{"formula": "amorphous InGaZnO4 with a low mass density of 5.53 g cm⁻³", "case": "In atom (bonded to 5 O; to 6 O without the defect; 2.32 Å from the defect) at an O vacancy (charge +2; the missing O was bonded to 2 In, 1 Ga and 1 Zn; nearest metals Ga at 2.2 Å, In at 2.3 Å, In at 2.6 Å, Zn at 3.7 Å and Zn at 3.7 Å)", "xc": "HSE06 on r2SCAN geometries", "remark": "such values missed their lab check, which had only other elements; a learned potential made the glass; includes a lasting rearrangement of the glass", "¹¹⁵In C_Q [MHz]": 132}